Simulation summary

Task: estimate the r2SCAN result for O8RuTiW2 in Cm.
Answer: calculated density 7.834 g cm⁻³, mean nearest-neighbour (NN) spacing 1.933 Å, lattice constant a 9.852 Å, lattice parameter b 3.960 Å, c lattice constant 7.765 Å and conventional unit cell angle β 115.6 degrees